Formula, Space group, Case, Method, Remark, Density of states within about 0.4 eV of the Fermi level [states/eV per atom]
HfRhAs, Pnma, "arsenic-site phosphorus, sublattice concentration 1/8", HSE06 hybrid DFT, doubtful, 0.135
IrWO5, Amm2, "oxygen-site fluorine (next to 2 Ir and 1 W), sublattice concentration 1/20", vdW-DF2, -, 0.334
L12 TiPt3, Pm-3m, "platinum-site yttrium, sublattice concentration 1/24", r2SCAN+SOC, -, 0.641
GeSiC, I41md, -, mBEEF, -, 0.103